Computed values

product-side complex in the gas-phase protolytic ligand exchange ZrH$_{2}$Cl$_{2}$ + H$_{2}$ → ZrH$_{3}$Cl + HCl, singlet by ωB97X-D3(BJ) => relative entropy at 298 K and 1 bar (vs. separated reactants) -97.0 J/(mol K), net charge of the first reactant fragment from Hirshfeld population analysis 0.02 e
a free-standing (001) film of 6 cation layers cut from antipolar orthorhombic (Pbca) Hf0.5Zr0.5O2, indexed on a 10.0 × 5.2 × 5.1 Å cell, Hf and Zr in alternate planes, with 2 × (O replaced by 2 F) on each face per 53 Å² cell by LDA on r²SCAN+rVV10 geometries (remark: not checked against measurements) => specific surface energy (mean of both faces, relative to the crystal and free HF and H2O at 0 K) 0.11 J m⁻², ΔE vs. bulk m-phase (P21/c) and free HF and H$_{2}$O at 0 K 56.1 meV per cation, E(parent bulk) − E(monoclinic P21/c bulk) 27.2 meV per cation, magnitude of the vacuum-level step across the film 0.01 eV
Sn at the coincidence interface of Ru(0001) with Ta-terminated WC-type TaN(0001), one solute atom per 1.01 nm², matched at 16:13 surface cells, rotated by 13.9°, TaN strained by 2.2% and 2.2% by DFT (PBEsol) (remark: not checked against measurements; an idealized interface, with no sites tried inside the TaN) => lowest segregation energy, referenced to a substitutional site in bulk Ru (negative values favour segregation) -0.51 eV
gaseous BeH2, name: beryllium dihydride by binary-encounter-Bethe (BEB) theory on G0W0 levels//ωB97X-D3(BJ) (remark: not checked against measurements) => Maxwellian EII rate coefficient at kT_e = 2 eV 6.4e-17 m³/s, Maxwellian EII rate coefficient at kT_e = 3 eV 6.5e-16 m³/s, Maxwellian EII rate coefficient at kT_e = 5 eV 4.7e-15 m³/s, Maxwellian EII rate coefficient at kT_e = 10 eV 2.4e-14 m³/s
amorphous InGaO_x (In/Ga = 1/5), O atom (bonded to 3 Ga; 3.16 Å from the defect) at an O vacancy (charge 0; the missing O was bonded to 3 Ga; nearest metals Ga at 1.5 Å, Ga at 1.5 Å, Ga at 3.4 Å, Ga at 3.7 Å and Ga at 3.7 Å) by r2SCAN meta-GGA (remark: not checked against measurements; a learned potential made the glass; includes a lasting rearrangement of the glass; with the core hole its sign may differ) => ΔE$_{B}$(O 1s, initial state) with respect to the pristine-film O average 0.62 eV, O 1s BE shift (initial state only, same atom, defective minus pristine) 0.53 eV
O diffusion into the Ru(10$\bar{1}$1) surface, 1.5 O atoms/nm², from its most stable site up to 2.15 Å deep to that 2.15 to 4.3 Å deep by rev-vdW-DF2 + harmonic transition-state theory (remark: this method missed its lab check) => log10 k (k in s⁻¹) at 200 °C -11.1, log10 k (k in s⁻¹) at 300 °C -6.9, log10 k (k in s⁻¹) at 400 °C -3.9
h-boron nitride in #194, N vacancy (VN), net spin 0 μB at charge +1 and 1 μB at charge 0 by r2SCAN meta-GGA (remark: such values missed their lab check) => Franck–Condon energy E$_{FC}$ in final charge state +1, from the ground-state geometry of initial charge state 0 0.88 eV, electron–phonon coupling strength (Huang–Rhys factor) in charge state +1, from the geometry of charge state 0 18, accepting-mode phonon energy ħΩ for charge state +1, along the +1/0 configuration coordinate 44 meV, Franck–Condon energy E$_{FC}$ in final charge state 0, from the ground-state geometry of initial charge state +1 0.56 eV, electron–phonon coupling strength (Huang–Rhys factor) in charge state 0, from the geometry of charge state +1 12, accepting-mode phonon energy ħΩ for charge state 0, along the +1/0 configuration coordinate 40 meV
adsorbate-free CoO(100), top Co atom (originally bonded to 5 O) carrying 2 Cl and 2 NH3 (the surface has 2 H on its O atoms), 1.42 nm² cell by r²SCAN+rVV10 => Bader charge q of the cobalt atom 1.19 e, total ligand charge by Bader partitioning -1.24 e, outward relaxation of the Co atom 2.06 Å, smallest bond length linking the cobalt atom to the surface 1.94 Å, no. of Co-surface bonds left 1
amorphous SiO2 with 4.1 OH per nm², reaction O-H* + O-SbCl2* → (O)2SbCl* + HCl (later ligand exchange; following O-H* + SbCl3 → O-SbCl2* + HCl; the grafted Sb is bonded to one O of the surface), 1.45 nm² cell by transition-state theory on ωB97M-V//r²SCAN+rVV10 (remark: r2SCAN+rVV10 missed its lab check on barriers; one patch of a glass that a learned potential made; this method's largest rise lies between other states) => log10 k (k in s⁻¹) at 100 °C 0.7, log10 k (k in s⁻¹) at 200 °C 3.0, log10 k (k in s⁻¹) at 300 °C 4.6, log10 k (k in s⁻¹) at 400 °C 5.7
amorphous InGaO_x (In/Ga = 1/2), In atom (bonded to 5 O; 3.30 Å from the defect) at interstitial H (charge +1; as a hydroxyl; nearest metals Ga at 2.3 Å, In at 2.7 Å, Ga at 3.1 Å, In at 3.3 Å and Ga at 3.3 Å) by LAK on r²SCAN geometries (remark: such values missed their lab check, which had only other elements; a learned potential made the glass) => nuclear quadrupole interaction constant C_Q(¹¹⁵In) 237 MHz
reaction Co(iPr-dad)2* → Co(CH3CH(CH3)NCHCNCH(CH3)CH3)(iPr-dad)* + H* on Co/Si-terminated CoSi2(110), iPr-dad: 1,4-diisopropyl-1,4-diazabutadiene by harmonic transition-state theory on RPBE//rev-vdW-DF2 (remark: the reactant is unbound in this method, so this means little) => log10(k$_{1}$/s⁻¹), forward step, T = 200 °C 1.5, log10(k$_{1}$/s⁻¹), forward step, T = 300 °C 3.3, log10(k$_{1}$/s⁻¹), forward step, T = 400 °C 4.6
elementary step CH$_{3}$CNH* + * → CH$_{2}$CNH* + H* on Pt(111) by optB88-vdW//rev-vdW-DF2 (remark: the same calculation in rev-vdW-DF2 missed its lab check) => transition-state energy relative to the adsorbed reactant 1.42 eV
aqueous conversion of [Cu(C6H15NO3)(H2O)]²⁺ (trigonal bipyramidal, doublet, ligand bound by 3 alcohol OH and 1 amine N, protonated at coordinated alcohol O ×3) to [Cu(C6H15NO3)(H2O)2]²⁺ (octahedral, doublet, ligand bound by 3 alcohol OH and 1 amine N, protonated at coordinated alcohol O ×3), balanced by liquid water; ligand, in any protonation state: triethanolamine by PBE0-D3(BJ)/SMD//B3LYP-D4 with no outer waters (remark: not checked against measurements; a structure keeps a stray imaginary mode) => ΔG⦵ at 25 °C 4.2 kJ/mol
anatase titanium(IV) oxide, substitutional Mg on the Ti site (MgTi), net spin 1 μB at charge -1 and 0 μB at charge -2 by HISS (remark: one charge is never the lowest (negative U); such values missed their lab check) => FWHM at 0 K of the luminescence from electron capture by a centre of charge -1 0.66 eV
aqueous [Y(C2O4)(OH)(H2O)5], dodecahedral, singlet, ligand bound by 2 carboxyl O; ligand, in any protonation state: oxalate by B3LYP-D4/C-PCM with no outer waters => minimum Y–O_carboxyl bond distance 2.324 Å, greatest interatomic distance between yttrium and a carboxyl oxygen bonded to it 2.348 Å, yttrium–hydroxide bond length 2.193 Å, shortest Y–O(water) distance 2.448 Å, longest Y–O(H2O) bond 2.499 Å
aqueous cleavage of the Si-B bond of SiH2(OH)-BH3⁻ (a cluster model of boron-doped silicon) by F⁻ with NH4⁺, 3 further explicit waters, etchant at 1 mol/L, its parts already together, direct path with no adduct by LC-ωPBE-D3(BJ)/SMD//B3LYP-D4 (remark: this method missed its lab check) => ΔG(separated reactants → reactant complex) at 25 °C 26.7 kJ/mol, Gibbs energy of the first transition state relative to the separated reactants, 2 H transfers, 25 °C 126.2 kJ/mol, IM1 Gibbs energy minus the sum of the isolated reactant Gibbs energies (bond unbroken, T = 25 °C) 63.5 kJ/mol, ΔG(TS2, 2 H transfers) vs. separated reactants at 25 °C 72.3 kJ/mol, relative Gibbs free energy of intermediate 2 vs. separated reactants, target bond still intact, at 25 °C 58.6 kJ/mol, Gibbs energy of the third transition state relative to the separated reactants (Si-F forms and Si-B breaks, 25 °C) 69.8 kJ/mol
zinc-blende SiGe, substitutional Cr on the Si site (CrSi), an ordered alloy, charge -1, spin 3/2, about C3v symmetry, nucleus: Ge with 3 Si at 2.37 to 2.40 Å and 1 Cr at 2.46 Å, 2.46 Å from the atom with the most spin, mean of 3 alike by r²SCAN on HSE06 geometries (remark: may be spin-contaminated) => ∫(ρ↑ − ρ↓) dV over the atom's Voronoi cell -0.107 electrons
β-Si3N4(0001) with 6.0 OH and 6.0 NH per nm², after adsorbing 0.7 HCl per nm², 1.50 nm² cell by r²SCAN+rVV10 (remark: the starting surface has a lower form) => mean Bader charge (added Cl held by hydrogen bonds alone) -0.73 e
Ga$_{2}$O$_{3}$ with an amorphous structure, O atom (of a hydroxyl; neighbours Ga at 1.92 Å (which has 5 O), Ga at 1.96 Å (3 O); H at 0.976 Å; 0.98 Å from the defect) at interstitial H (charge -1; as a hydroxyl; nearest metals Ga at 2.4 Å, Ga at 2.5 Å, Ga at 2.7 Å, Ga at 2.9 Å and Ga at 3.2 Å) by r2SCAN meta-GGA (remark: such values missed their lab check; a learned potential made the glass; metals trap two of the electrons; includes a lasting rearrangement of the glass; the sign means little, as η is near 1) => ¹⁷O quadrupole coupling C_Q (eQV_zz/h) 6.32 MHz, η$_{Q}$ 0.84
hafnium(III) nitride in #225, free-standing 1.17 nm thick (111) film, 9 atomic layers, both faces Hf-terminated, 300 K, current along [10-1], by projection on atomic spheres by r2SCAN meta-GGA (remark: magnetic here, unlike the bulk, perhaps spuriously; functionals differ widely on its moments) => G$_{layer}$/G$_{total}$ (ballistic, layer 1 from the top, Hf) 23.2 %, G$_{layer}$/G$_{total}$ (ballistic, layer 2 from the top, N) 3.2 %, G$_{layer}$/G$_{total}$ (ballistic, layer 3 from the top, Hf) 9.2 %, G$_{layer}$/G$_{total}$ (ballistic, layer 4 from the top, N) 3.7 %, G$_{layer}$/G$_{total}$ (ballistic, layer 5 from the top, Hf) 21.5 %
Ga DB (As_2O back-bonded) near Al$_{2}$O$_{3}$/In$_{0.5}$Ga$_{0.5}$As(001) with cation termination, 0.5 Å into the In0.5Ga0.5As from interface 1, the upper cation-terminated (001) face of In0.5Ga0.5As against Al2O3, total charge 0, reaction: among the atoms of Ga• + HCl, a step that breaks As-In, In-O, O-Al and Cl-H and forms In-O, In-Cl, Ga-H and Al-O by LC-ωPBE (remark: one path at one site in one model; a more direct path may be much lower; not checked against measurements) => E$_{TS}$ relative to neutral DB + HCl(g) 0.50 eV
HCOOH(ad) → CHOH(ad) + O(ad) on EtCp/Ir(211) (EtCp precoverage 1.6 × 10¹⁴ cm⁻²), 1.82 nm² cell by harmonic transition-state theory on r²SCAN+rVV10//rev-vdW-DF2 (remark: the same calculation in rev-vdW-DF2 missed its lab check on clean surfaces' barriers) => log10(k$_{1}$/s⁻¹), forward step, T = 200 °C 5.2, log10(k$_{1}$/s⁻¹), forward step, T = 300 °C 6.5, log10(k$_{1}$/s⁻¹), forward step, T = 400 °C 7.3, log10 of the reverse rate constant in s⁻¹ at 300 °C, per site at unit coverages 0.0
cyclo[CH(SiCl3)CHCHCHCH] adsorbed on Si-terminated Mo5Si3(110) by detailed balance with unit sticking on optB88-vdW//rev-vdW-DF2 (remark: the same calculation in rev-vdW-DF2 missed its lab check on binding energies) => base-10 logarithm of the desorption rate constant in s⁻¹ at 200 °C 2.1, base-10 logarithm of the desorption rate constant in s⁻¹ at 300 °C 5.1, base-10 logarithm of the desorption rate constant in s⁻¹ at 400 °C 7.2
Al3 Ru2 in #139, vacancy-mediated Bi diffusion, on Al's site, paired with a vacancy of Al by RPBE on r²SCAN geometries (remark: not checked against measurements) => solute–vacancy binding enthalpy at 0 K (positive when the pair is bound) 0.83 eV
molybdenum hemicarbide in #60, dissolved Fe, rich limits set by the pure elements or spontaneous vacancies, ignoring other compounds by PBEsol on r²SCAN geometries (remark: not checked against measurements) => equilibrium activation energy for diffusion by the interstitial mechanism, relative to its most stable site (Mo-rich limit) 3.51 eV, equilibrium activation energy for diffusion by the interstitial mechanism, relative to its most stable site (C-rich limit) 3.81 eV
aluminium nitride, substitutional Sr on the Al site (SrAl), charge +2, spin 3/2, about Cs symmetry, nucleus: N with 4 Al at 1.85 to 1.91 Å, 2.78 Å from the atom with the most spin, mean of 2 alike by PBEsol on HSE06 geometries (remark: the ground state is unsure; the sign means little, as η is near 1) => ¹⁴N nuclear quadrupole coupling constant 0.14 MHz
SiHCl$_{3}$ adsorbed on the Si-terminated NbSi$_{2}$(10$\bar{1}$2) surface pre-covered by 9.1 Cl nm⁻², 1.53 nm² cell by rev-vdW-DF2 (remark: this method missed its lab check on clean surfaces; the surface itself rearranges; the layer rearranges into a lower form than its reference; an adsorbed state may be short-lived; the layer has a lower arrangement that the search missed; the search may have missed a lower arrangement of the layer; may include a further rebuilding of the surface) => adsorbate binding energy (negative = attractive) -0.35 eV, change in adsorption energy relative to the clean surface (positive = weaker binding) 0.04 eV
amorphous Al2O3 on amorphous InGaZnO4, interstitial O (charge 0; 5.3 Å into the amorphous InGaZnO4 from the interface; nearest its centre are O at 0.0 Å, O at 1.4 Å and Ga at 1.9 Å) in a stack by PBEsol on HSE06 geometries (remark: atoms' shifts narrowly missed their lab check; one small model of the interface; includes a wider rearrangement of the stack) => defect-induced initial-state Zn 2p core-level shift for one atom 2.8 Å from the defect center -0.20 eV, defect-induced initial-state Zn 2p core-level shift for one atom 2.9 Å from the defect center 0.03 eV, defect-induced initial-state Zn 2p core-level shift for one atom 3.0 Å from the defect center -0.24 eV, defect-induced initial-state O 1s core-level shift for one atom 3.0 Å from the defect center 0.03 eV, defect-induced initial-state O 1s core-level shift for one atom 3.1 Å from the defect center -0.29 eV, defect-induced O 1s core-level binding energy shift (initial-state approximation, single atom at 3.2 Å from the defect centre, lower-valued of 2 groups there) 0.00 eV
zinc monoxide, interstitial N (N$_{\mathrm{i}}$), charge +1, 2 unpaired electrons, no free-carrier scattering, 1e20 defects/cm³, averaged over directions by HSE06 (partly with r²SCAN force constants) + T-matrix and Boltzmann transport (remark: the same calculation in r2SCAN missed its lab check on dopants that give free carriers; the defect's scattering is probably a little low; leaves out scattering by the defect's spin or reorientation; from a small supercell, whose images affect the defect strongly) => lattice contribution to thermal conductivity at 300 K including boundary scattering with L$_{b}$ = 20 nm 9.15 W/(m K), lattice contribution to thermal conductivity at 300 K including boundary scattering with L$_{b}$ = 100 nm 16.9 W/(m K), lattice contribution to thermal conductivity at 300 K including boundary scattering with L$_{b}$ = 1000 nm 28.2 W/(m K)
orthorhombic antimony(III) sulfide, substitutional Nb on the Sb site (NbSb), on the 4c site with 5 S neighbours at a mean 2.70 Å by DD-RSH-CAM (remark: a charge may not be stable; a further charge may be stable; the carriers may be the host's own) => lower limit of the stable charge states -4 e
splitting of RhCl(CO)$_{2}$* into RhCl(CO)* and CO* on the (111) face of rhodium with preadsorbed aluminum at 11.9 × 10¹⁴ cm⁻², 1.01 nm² cell by r²SCAN+rVV10//rev-vdW-DF2 (remark: the same calculation in rev-vdW-DF2 missed its lab check on clean surfaces' barriers; a bond is so stretched that an adsorbate may be little more than its pieces; an adsorbed state may be short-lived; it may split as it lands; the search may have missed a lower arrangement of the layer; the slab's lower magnetic state isn't used) => transition-state energy relative to the adsorbed reactant 0.70 eV
reaction SiH3N(CH3)2* → N(CH3)2* + SiH3* on Si-terminated C54-TiSi2(111) precovered with 3.9 (Cp) per nm², 1.82 nm² cell by RPBE//rev-vdW-DF2 (remark: it may split as it lands; the layer has a lower arrangement that the search missed; the surface itself rearranges; the layer rearranges into a higher form than its reference, and a lower one may exist; getting through the layer probably has a higher barrier; the reactant is unbound in this method, so this means little) => transition-state energy relative to the adsorbed reactant 1.94 eV